DFT results

Formula & Case & Theory & Remark & Al–N bond length in the adsorbate [Å] & Maximum C-N bond length within the adsorbate [Å] \\
\hline
Al(CH3CH(CH2)CH3)2(Me-amd) adsorbed on Al-terminated NiAl(100) & Me-amd: N,N'-dimethylacetamidinate & rev-vdW-DF2 & some starts fell apart, so it may be short-lived & 2.07 & 1.55 \\